HSE06 gives KBC4N4 (I41/a) a calculated minimum direct band gap of 7.89 eV.
r2SCAN predicts that Co2Ge2Li3 (R-3m) has a theoretical density of 5.28 g/cc, a decomposition energy ΔE_d (compound minus competing phases) of 26 meV/atom, an E_coh of 3.37 eV per atom and a total DOS at the Fermi energy of 0.35 per eV per atom.
r2SCAN gives BBrO3Zn2 (R-3c) an E_f of -1.85 eV per atom.
r²SCAN+rVV10 predicts that HgTe2Tl2 (P21/c) has a volume of 34.7 A^3/atom.
r²SCAN+rVV10 gives BaHgPb (P63/mmc) a G of 18 GPa and an E-modulus of 46 GPa.
r2SCAN gives Ba2NiO6Te (R-3m) a magnetic moment of 0.00 μB per atom.
r2SCAN gives NpO3Tl (Pm-3m) a theoretical density of 10.16 g/cc, a decomposition energy ΔE_d (compound minus competing phases) of 62 meV/atom and an E_coh of 5.53 eV per atom.
r2SCAN predicts that NaCoSi2O6 (C2/c) has a theoretical density of 3.91 g/cc, a decomposition energy ΔE_d (compound minus competing phases) of 37 meV/atom and an E_coh of 5.65 eV per atom.
r²SCAN+rVV10 gives MnSr3Te4 (R-3m) a theoretical density of 5.11 g/cc, a decomposition energy ΔE_d (compound minus competing phases) of 63 meV/atom and an E_coh of 4.02 eV per atom.
r²SCAN+U gives O6Sr2TiV (I4/mmm) a theoretical density of 5.24 g/cc and a decomposition energy ΔE_d (compound minus competing phases) of 7 meV/atom.
r2SCAN gives CaMnP2Sr (Cc) an E_f of -1.07 eV per atom.
r2SCAN predicts that K2Pt (P63/mmc) has a calculated E_gap of 1.51 eV.
r2SCAN gives BCU2 (P21/m) (remark: the magnetic order is undecided) a magnetic moment of 0.00 μB per atom.
r2SCAN predicts that AuSi3Sr (I4mm) has a volume of 19.4 A^3/atom.
PBE0 predicts that cubic cesium strontium chloride has a volume of 36.9 A^3/atom.
PBEsol+U+V (U and V by linear response) predicts that CrO3V (R-3) (element: V) has a largest magnetic moment on any atom calculated with PBEsol+U+V of 2.48 μ_B.
r2SCAN gives LiMgNiSn (F-43m) a magnetic moment of 0.00 μB per atom.
r²SCAN+D4 gives Bi3Sb (Cmc21) (nonmagnetic calculation) a volume of 34.6 A^3/atom.
r2SCAN gives CsBiHf2O6 (Pmn21) a volume of 15.2 A^3/atom.
HSE06 predicts that CaCd(CO3)2 (P-6) has a calculated minimum direct band gap of 5.46 eV, a theoretical density of 3.68 g/cc and a decomposition energy ΔE_d (compound minus competing phases) of 48 meV/atom.
HSE06 gives C7F2O3Sr2 (Amm2) a calculated minimum direct band gap of 0.30 eV.
DD-r²SCANH with spin-orbit coupling predicts that Sr2PbO4 (Pbam) has a lowest direct band-to-band transition energy minus band gap in DD-r2SCANH of 0.21 eV.
LDA predicts that Li5Nd3C2 (P4/mmm) (compare: mixture) (remark: 4f levels left out) has a calculated E_g (LDA) of 0.00 eV.
r²SCAN+U predicts that AgCl4Mn (R-3) has a theoretical density of 3.43 g/cc.